Simulation summary

Crystal; Symmetry; System; Functional; Remark; Result
InBN2; Cm, No. 8; -; r2SCAN meta-GGA; -; volume 11.4 Å³/atom
SnCu2ZnO4; P4mm, No. 99; -; rev-vdW-DF2; -; volume 13.9 Å³/atom
KNO3; R3m; -; GLLB-SC; -; theoretical band gap 5.50 eV
Ti2Si3C5; P3m1, No. 156; +1% [0001] uniaxial strain; DFT (PBE); doubtful: it includes the strain energy of another functional's geometry; energy relative to the unstrained cell -0.690 meV/atom
Hf3W3Al2C4; P3m1; -; PET-OMat-S (machine-learned potential); without LO-TO splitting; highest zone-center phonon 613 cm-1
CuAu-I ordered InGaAs2; P-4m2; +1.5% biaxial strain in the (001) plane; DFT (PBE); -; strain normal to the (001) plane -1.496 %
Al5P3As2; R3m, No. 160; -; DFT (PBE); -; volume 21.9 Å³/atom
Pb2STe; R-3m; -; DFT (PBE); -; "density 7.690 g/cm³; mean distance to the nearest neighbour 3.091 Å; lattice constant a 4.440 Å; lattice constant c 21.78 Å; mean distance from the Pb site to its 6 nearest neighbours 3.145 Å"
Ru4Ge3Si; R3, No. 146; under biaxial strain of +2% in the (11-20) plane; DFT (PBE); -; volume 14.7 Å³/atom
Nb2SrC2; P2/m, No. 10; -3% biaxial (001) strain at constant perpendicular cell length; DFT (PBEsol); -; theoretical band gap 0.00 eV
4H-carborundum; -; +4.5% biaxial (0001) strain at constant perpendicular cell length; Vashishta (force field); -; "energy relative to the unstrained cell 59.09 meV/atom; mean in-plane stress, positive in tension 18.31 GPa"
PbCdSTe; R3m, No. 160; -; HSE06 hybrid DFT; -; theoretical smallest direct gap 1.481 eV